First-principles data

* chalcopyrite CdSiAs2: r2SCAN meta-GGA average electron effective mass 0.08 m_0
* Ca2Pt2In (space group C2/c): r²SCAN+SOC DOS near EF (about ±0.4 eV) 0.360 states/eV per atom
* Pt3S2Se2Te2 (space group P3m1): r²SCAN+D3(BJ) DOS near EF (about ±0.4 eV) 0.306 states/eV per atom
* (110)-oriented Hf5CN4 surface (space group I4/mmm), thickness t = 9.0 Å: LDA (VWN) DOS near EF (about ±0.2 eV) 0.260 states/eV per atom
* TiSn3S6Se2 (space group R-3m), neutral Se-on-Sn antisite, 24-atom cell: HSE06 hybrid DFT computed maximum bandgap in the neighbourhood of the Fermi energy 1.070 eV, computed energy separation between the highest filled and lowest empty states 1.070 eV
* ordered LaGa0.8Al0.2 (space group P4/mmm), neutral Ga antisite on the Al site (Ga_Al), 40 atoms/cell: HSE06 hybrid DFT DOS near EF (about ±0.4 eV) 0.374 states/eV per atom
* ThAsS (space group P4/nmm): HSE06 hybrid DFT (remark: doubtful: it includes the strain energy of another functional's geometry) ΔHf -1.72 eV/atom
* Ta5Ga3, (100)-oriented slab, thickness ≈ 10 Å: r2SCAN meta-GGA DOS near EF (about ±0.2 eV) 0.740 states/eV per atom
* La3YGa4 (space group P4/mmm), neutral vacant La site (Va_La) (8-fold site), 32 atoms/cell: r2SCAN meta-GGA DOS near EF (about ±0.4 eV) 0.627 states/eV per atom
* HfZrSe2Te2 (space group Pm), two-dimensional (2D) nanosheet, 2 ML: rVV10 (remark: doubtful) vacuum work function 5.06 eV
* Cs2Rb2HgBi2 (space group R-3m), Te substituting for Bi, 1 in 8: r²SCAN+D3(BJ)-ATM substitution energy E_sub -0.67 eV
* Sr2Ir, (110)-oriented slab, ≈8 Å thick, Ir → Pt substitution at the outermost Ir sites: PBEsol+SOC computed band gap 0.00 eV
* (110)-oriented Ru4FeGa5 surface (space group P4/mmm), thickness t = 8.4 Å: DFT (PBEsol) surface energy γ 1.83 J/m2
* ZrAg2 (space group I4/mmm): r2SCAN meta-GGA unit-cell parameter a 3.541 Å, unit-cell edge length c 9.018 Å
* Ti8Al2CN3O2 (space group Cm): r2SCAN meta-GGA V/N 11.5 Å³/atom
* Zr2Mo2C3 (space group P-1), substitutional B on the C site (B_C) (next to 3 Mo and 3 Zr), substitution level 1/15: optPBE-vdW DOS near EF (about ±0.4 eV) 0.463 states/eV per atom
* SrLa5Ag6, (010)-oriented slab, ~8 Å thick ({110} of the parent cubic lattice): MS-PBEl vacuum work function 2.75 eV
* RuSn2 (space group I4/mcm), Os substituting for Ru, 1 in 8: r2SCAN meta-GGA DOS near EF (about ±0.4 eV) 0.615 states/eV per atom
* Sn3P4 (space group R-3m), (11-20) surface, 4.1 Å film: r2SCAN meta-GGA vacuum work function 4.71 eV
* Zr2VTe6, neutral vacant Te site (Va_Te) (next to 1 V and 2 Zr) in a sheet, 27 atoms/cell: r2SCAN meta-GGA DOS near EF (about ±0.4 eV) 0.360 states/eV per atom, spin polarization near the Fermi level 57.54 %, largest on-site spin moment 2.006 μ_B
* In8PAs6Sb (space group Fmm2), substitutional Ge on the In site (Ge_In) (next to 2 As, 1 P and 1 Sb), substitution level 1/16: HSE06 hybrid DFT (remark: doubtful: it includes the strain energy of another functional's geometry) substitution energy E_sub 1.48 eV
* MgZrZn2, (110)-oriented slab, ≈9 Å thick, Mg → Li substitution at the outermost Mg sites: HISS computed band gap 0.00 eV
* Zr3Ti2TaN6 (space group C2/m): r2SCAN meta-GGA DOS near EF (about ±0.4 eV) 0.394 states/eV per atom
* Ca2Pd4SnSi3 (space group P-4m2): DFT-LDA DOS near EF (about ±0.4 eV) 0.475 states/eV per atom
* ZrMoN2 (space group R-3), substitutional Hf on the Zr site (Hf_Zr) (site 2 of 2), substitution level 1/12: r2SCAN meta-GGA DOS near EF (about ±0.4 eV) 0.303 states/eV per atom
* ordered GaP0.5As0.5, (110)-oriented slab, ≈10 Å thick, As → Sb substitution at the outermost As sites: DFT-LDA valence band maximum below the vacuum level 4.87 eV
* Zr3TiMoC4 (space group Cm): r2SCAN meta-GGA computed band gap 0.00 eV
* TlAu3O6 (space group C2/m), substitutional Pb on the Au site (Pb_Au) (site 2 of 2), substitution level 1/9: r2SCAN meta-GGA (remark: doubtful: it includes the strain energy of another functional's geometry) substitution energy E_sub -0.88 eV
* Ba4HfSnRu2O12 (space group R-3m): N12 DOS near EF (about ±0.4 eV) 0.306 states/eV per atom, spin polarization near the Fermi level -73.13 %, largest on-site spin moment 1.334 μ_B
* (11-20)-oriented Rh3Cu surface (space group P-6m2), thickness t = 4.0 Å: r²SCAN+SOC DOS near EF (about ±0.2 eV) 1.343 states/eV per atom
* YCu2BiO2Se2 (space group P4mm), substitutional P on the Se site (P_Se) (site 1 of 2), substitution level 1/8: N12 (remark: doubtful) net magnetic moment of the simulation cell (spin only) 0.332 μ_B, largest on-site spin moment 0.046 μ_B
* ZrTa2Si2 (space group P4/mbm): MACE-MPA-0 (machine-learned potential) ΔHf -0.61 eV/atom